Task: estimate the harmonic transition-state theory on optB88-vdW//rev-vdW-DF2 result for the elementary step CH$_{3}$CH* + * → CH$_{3}$C* + H* on NiAl(100) with Al termination (remark: the same calculation in rev-vdW-DF2 missed its lab check on barriers).
Answer: log10 k$_{f}$(200 °C) in s⁻¹ 0.1, log10 k$_{f}$(300 °C) in s⁻¹ 2.5, log10 k$_{f}$(400 °C) in s⁻¹ 4.2 and log10 of the reverse rate constant in s⁻¹ at 300 °C, per site at unit coverages 0.9

Q: What does harmonic transition-state theory on r²SCAN+rVV10//rev-vdW-DF2 give for Rh(acac)2* + H* → Rh(acac)* + Hacac* on Rh(100) (Hacac: acetylacetone (enol), acac: acetylacetonate) (remark: the same calculation in rev-vdW-DF2 missed its lab check on barriers; the saddle is only one stage's, and another may be higher; DFT didn't follow the whole path)?
A: The base-10 logarithm of the per-site forward rate constant in s⁻¹ at 200 °C and unit coverages is 0.2, the base-10 logarithm of the per-site forward rate constant in s⁻¹ at 300 °C and unit coverages is 2.5, the base-10 logarithm of the per-site forward rate constant in s⁻¹ at 400 °C and unit coverages is 4.2 and the log10 of the reverse rate constant in s⁻¹ at 300 °C, per site at unit coverages is 2.8.

Q: What does harmonic transition-state theory on RPBE//rev-vdW-DF2 give for the reaction Hf(NH3)Br2* → Hf(NH2)Br2* + H* on Hf/N-terminated HfN(100) (remark: the barrier may be too low, as DFT didn't follow the whole path)?
A: The log10 k$_{f}$(200 °C) in s⁻¹ is 6.6, the log10 k$_{f}$(300 °C) in s⁻¹ is 7.6, the log10 k$_{f}$(400 °C) in s⁻¹ is 8.3 and the log10 of the reverse rate constant in s⁻¹ at 300 °C, per site at unit coverages is -1.0.

Q: What does harmonic transition-state theory on r²SCAN+rVV10//rev-vdW-DF2 give for the reaction AlH(CH3)2* → Al(CH3)2* + H* on Al/Sc-terminated Al3Sc(111) precovered with 5.2 I per nm² (1.16 nm² cell) (remark: the same calculation in rev-vdW-DF2 missed its lab check on clean surfaces' barriers; an adsorbed state may be short-lived)?
A: The log10 k$_{f}$(200 °C) in s⁻¹ is 12.0, the log10 k$_{f}$(300 °C) in s⁻¹ is 12.1 and the log10 k$_{f}$(400 °C) in s⁻¹ is 12.2.

Q: What does harmonic transition-state theory on RPBE//rev-vdW-DF2 give for Cl loss from SiHCl$_{3}$* to give SiHCl$_{2}$* and Cl* on the Si-terminated (110) facet of Mo$_{3}$Si already carrying 8.9 Si adatoms per nm² (cell cross-section 1.35 nm^2) (remark: the reactant is unbound in this method, so this means little)?
A: The log10 k$_{f}$(200 °C) in s⁻¹ is 2.9, the log10 k$_{f}$(300 °C) in s⁻¹ is 4.4 and the log10 k$_{f}$(400 °C) in s⁻¹ is 5.6.

Task: estimate the harmonic transition-state theory on RPBE//rev-vdW-DF2 result for the reaction Ti(CH3)2Cp2* → Ti(CH3)Cp2* + CH3* on Si-terminated C54-TiSi2(111) precovered with 17.6 Ti per nm² (cell cross-section 1.82 nm^2) (remark: the program warned about an electronic state; it may split as it lands; a lower path, on which other bonds change too, may exist; only an estimate, as no saddle converged; may be too fast, as any rise to the separated fragments isn't counted).
Answer: log10 k$_{f}$(200 °C) in s⁻¹ 10.9, log10 k$_{f}$(300 °C) in s⁻¹ 11.6 and log10 k$_{f}$(400 °C) in s⁻¹ 12.0

Task: estimate the harmonic transition-state theory on r²SCAN+rVV10//rev-vdW-DF2 result for CH$_{3}$CH$_{2}$OH* → CH$_{3}$CHOH* + H* on Ir(111) already carrying 7.8 × 10¹⁴ CO/cm² (cell cross-section 1.03 nm^2) (remark: the same calculation in rev-vdW-DF2 missed its lab check on clean surfaces' barriers; the layer rearranges into a higher form than its reference, and a lower one may exist).
Answer: log10 k$_{f}$(200 °C) in s⁻¹ 3.0, log10 k$_{f}$(300 °C) in s⁻¹ 4.7, log10 k$_{f}$(400 °C) in s⁻¹ 5.9, log10 of the reverse rate constant in s⁻¹ at 300 °C, per site at unit coverages 5.1 and log10 of the probability of reaction per impinging gas molecule at 300 °C, provided the layer does not block it -5.9

Task: estimate the harmonic transition-state theory on optB88-vdW//rev-vdW-DF2 result for decomposition of adsorbed CCCC to adsorbed CCC and adsorbed atomic carbon on Al/Ru-terminated RuAl(110) (remark: the same calculation in rev-vdW-DF2 missed its lab check on barriers).
Answer: log10 k$_{f}$(200 °C) in s⁻¹ -0.1, log10 k$_{f}$(300 °C) in s⁻¹ 2.2, log10 k$_{f}$(400 °C) in s⁻¹ 3.9 and log10 of the reverse rate constant in s⁻¹ at 300 °C, per site at unit coverages 0.9